Calculated properties

r2SCAN gives the point defect Ga_{Zr} in Zr (P63/mmc) a local magnetic moment on Ga of 0 μ_B, a relaxation volume of -11.0 Å³ and a d_min(Ga-Zr) of 3.10 Å.